Calculated properties

AgZn$_{2}$AlSe$_{4}$ (space group I-4, tetragonal) by r2SCAN+rVV10 → density 5.17 g/cm³, energy above competing phases 20 meV/atom, cohesive energy 3.39 eV/atom
TiTc2Sb (space group Fm-3m) by r2SCAN → volume 15.6 Å³ per atom
TlTi3N2 (space group P63/mmc) by r2SCAN → formation energy -1.34 eV per atom
SrZnCo(PO$_{4}$)$_{2}$ (space group P-1, triclinic) by r2SCAN+U → bulk modulus 89 GPa
InHf4N3 (space group P63/mmc), neutral N vacancy, N-rich by r2SCAN → formation energy 3.77 eV
BaSb$_{3}$ (space group C2/m, monoclinic) by r2SCAN+rVV10 → density 6.00 g/cm³, energy above competing phases -18 meV/atom, cohesive energy 3.35 eV/atom, states at Fermi level 0.12 per eV per atom
Te$_{2}$O$_{3}$F$_{2}$ (space group P-1, triclinic) by HSE06+D3 → formation energy -1.43 eV per atom
Ag$_{7}$CuGa$_{8}$Te$_{8}$S$_{8}$ (space group P1, triclinic) by HSEsol → formation energy -0.48 eV per atom
BaCuScS$_{3}$ (space group Cmcm, orthorhombic) by r2SCAN → net magnetic moment 0.00 μB per atom
Ni2B (space group I4/mcm), (112) surface, no spin by RPBE → surface energy 2.00 J/m²
Nb$_{15}$SnC$_{8}$ (space group Cm, monoclinic) by r2SCAN → density 7.82 g/cm³, energy above competing phases 111 meV/atom, cohesive energy 7.17 eV/atom, states at Fermi level 0.33 per eV per atom
ZnGa2SnAs4 (space group I-42m) by r2SCAN+rVV10 → density 5.46 g/cm³, energy above competing phases 6 meV/atom, cohesive energy 3.27 eV/atom
K3DyAs2S8 (space group C2/c) by r2SCAN+rVV10 (remark: 4f moments left out) → net magnetic moment 0.00 μB per atom
MgSnP$_{2}$ (space group I-42d, tetragonal), substitutional Li on the Mg site (LiMg) by a hydrogen-like model (on r2SCAN's band mass) (remark: a hydrogen-like estimate) → defect's deepest level, from the nearer band edge 0.05 eV, dopant acceptor level above the valence-band top 0.05 eV
Bi$_{3}$SbS$_{6}$ (space group R3m, rhombohedral) by HSE06+D3 → net magnetic moment 0.00 μB per atom
Ca10AlTi8TaSi10O50 (space group P-1) by r2SCAN → formation energy -3.31 eV per atom
Ag$_{3}$SbO$_{4}$ (space group P4$_{1}$22, tetragonal), without spin polarization by HSE06 → calculated least direct gap 1.46 eV, density 7.48 g/cm³
Ti$_{3}$IrO (space group I4/mcm, tetragonal) by r2SCAN → formation energy -1.59 eV per atom
K$_{2}$Zn$_{2}$O$_{3}$ (space group P2$_{1}$/c, monoclinic) by an optimally tuned hybrid (PBE-based, with a spin-orbit correction) → calculated excess of the least direct gap over the band gap, by the optimally tuned hybrid 0.00 eV
(011) tetraphosphorus heptaoxide surface (space group P2$_{1}$/c, monoclinic) by r2SCAN+rVV10 → surface energy 0.15 J/m²
InV$_{3}$O$_{9}$ (space group P2$_{1}$/m, monoclinic) by HSE06 → calculated least direct gap 2.02 eV, density 5.11 g/cm³, energy above competing phases 214 meV/atom
Al2BiP (space group I-42d), interstitial O by the study of a defect (r2SCAN+rVV10, against HSE06's band edges) → defect's formation energy in mid-gap, under the growth that favours it 3.01 eV, interstitial's formation energy in mid-gap, from its element -2.61 eV
RaCrO4 (space group I41/a) by HSE06 → calculated least direct gap 4.20 eV, calculated band gap with spin-orbit coupling 4.15 eV
Bi$_{2}$O$_{2}$(SO$_{4}$) (space group C2/c, monoclinic), substitutional P on the S site (PS) by the study of a defect (r2SCAN, against HSE06's band edges, with one trapped carrier's self-interaction removed) → defect's formation energy in mid-gap, under the growth that favours it -0.26 eV